Calculated properties

GeSeSnTe in Pm, no. 6, +1.6% axial strain along [010] at fixed cross-section by rev-vdW-DF2 → mean distance to the nearest neighbour 2.733 Å, shortest distance from Te to its first shell of neighbours 2.751 Å, longest distance from Te to its first shell of neighbours 3.533 Å